Co substituting for Ni (Co_Ni) (site 2 of 3) in PtNi3Si4 in P4mm, No. 99 (16.7% Co doping) was studied in WC, where its density of states within about 0.4 eV of the Fermi energy equals 0.224 states/eV per atom.